* Hf2Co7 (C2/m): LDA magnetic moment 0.75 μB per atom